First-principles data

zinc-blende Sn0.5Ge0.5, biaxially strained by -1.5% in the (110) plane, cell otherwise fixed; GGA-PBE; average nearest-neighbor distance ⟨dNN⟩ 2.663 Å; d_min(Ge–first shell) 2.663 Å; distance from germanium to the furthest atom in its first coordination sphere 2.671 Å
monoclinic ordered SnS1.25Se0.75 in Cm, same cell size and shape as Mo4S5Se3; PBE+D3(BJ); average nearest-neighbor distance ⟨dNN⟩ 2.362 Å; average of the 6 shortest interatomic distances from the Sn site 2.789 Å
monoclinic ordered W0.25Mo0.75S1.25Se0.75 in Cm, biaxially strained by +2.4% in the (100) plane, cell otherwise fixed; PBE+D3(BJ); average nearest-neighbor distance ⟨dNN⟩ 2.449 Å; d_min(W–first shell) 2.412 Å; distance from tungsten to the furthest atom in its first coordination sphere 2.549 Å
L12 Pt3Ti, same cell size and shape as TiAl3; GGA-PBEsol; average nearest-neighbor distance ⟨dNN⟩ 2.792 Å; average of the 12 shortest interatomic distances from the Pt site 2.792 Å
trigonal AlIn3N6Sc2 in P31m, same cell size and shape as In3AlGa2N6; DFT-LDA; average nearest-neighbor distance ⟨dNN⟩ 1.965 Å; average of the 4 shortest interatomic distances from the Sc site 2.047 Å
monoclinic Ir2NiRuSi8 in Cm, same cell size and shape as RuCo2NiSi8; GGA-PBE; average nearest-neighbor distance ⟨dNN⟩ 2.313 Å; average of the 8 shortest interatomic distances from the Ir site 2.399 Å
tetragonal Si8TaW3 in I4/mmm, +3% axial strain along [001] at fixed cross-section; GGA-PBE; average nearest-neighbor distance ⟨dNN⟩ 2.663 Å; d_min(Ta–first shell) 2.669 Å; distance from tantalum to the furthest atom in its first coordination sphere 2.747 Å
tetragonal La2O6RuSc in I4/m, same cell size and shape as La2RuAlO6; GGA-PBEsol; average nearest-neighbor distance ⟨dNN⟩ 2.046 Å; average of the 6 shortest interatomic distances from the Sc site 1.982 Å